First-principles data

At the r2SCAN level, hexagonal nickel copper antimonide NiCuSb (space group #194) shows an E_f of 0.22 eV atom⁻¹. According to r2SCAN, YRhBi (space group F-43m) has an E_f of -0.84 eV atom⁻¹. At the r2SCAN+rVV10 level, In4N2S3 (space group C2/m) shows an E_f of -0.36 eV atom⁻¹. At the r2SCAN level, rock salt ScAs shows an E_f of -1.59 eV atom⁻¹. Measurements on it find a formation enthalpy of -272.7 kJ/mol (NaCl type, 298 K). According to r2SCAN, cubic Ta-Au-Al compound Ta6AuAl (space group #200) has an E_f of -0.12 eV atom⁻¹. According to r2SCAN, monoclinic Mg8Ca13Te7O42 (space group #8) has an E_f of -2.50 eV atom⁻¹. At the r2SCAN+rVV10 level, rhombohedral cadmium tin sulfide Cd2Sn3S8 (space group #166) shows an E_f of -0.53 eV atom⁻¹. At the r2SCAN+rVV10 level, trigonal sodium lithium praseodymium chloride Na2LiPr3Cl12 (space group #143) shows an E_f of -2.53 eV atom⁻¹. According to r2SCAN, ZrPt (space group Pm-3m) has an E_f of -0.97 eV atom⁻¹. In experiments on ZrPt (Cmcm), the formation enthalpy is -190 kJ/mol. At the r2SCAN level, tetragonal potassium barium niobium oxide KBaNbO4 (space group #129) shows an E_f of -2.87 eV atom⁻¹. According to r2SCAN, Ti4ON3 (space group Pm-3m) has an E_f of -2.10 eV atom⁻¹. At the r2SCAN+U level, cubic barium cobalt molybdenum oxide Ba2CoMoO6 (space group #225) shows an E_f of -2.50 eV atom⁻¹.